First-principles data

At the PW91 level, ZrPtSi2(100) surface in Pmn21 (6.1 Å thin film) (remark: doubtful: it includes the strain energy of another functional's geometry) shows a surface energy γ of 1.2 J/m^2.